First-principles data

When MgAu$_2$Al (Fm$\bar{3}$m) is calculated with HSE, the volume is 16.8 Å³/atom.

When L12 Pt$_3$In (+1.5% [111] uniaxial strain) is calculated with GGA-PBEsol (remark: without LO-TO splitting), the top optical phonon is 186 cm-1.